DFT results

[r2SCAN ΔSCF on r2SCAN+rVV10 geometries] bare h-La2O3(0001), O atom (in CHO2; bonded to C, and to 2 La of the surface) of reacted HCOOH (split into CHO2 (on La) and H (on O)), adsorbed at an areal density of 0.83/nm² (remark: not checked against measurements; other products may be lower): initial-state contribution to the O 1s core-level shift relative to O bonded to C in gas-phase HCOOH = -0.55 eV